vdW-DF-C09 predicts that WS2O (space group P4/mmm) (remark: doubtful: the cell and its end members may not have kept one structure) has a mixing enthalpy with respect to Pm-3m WO3 and Pm-3m WS3 of -17.45 meV per atom.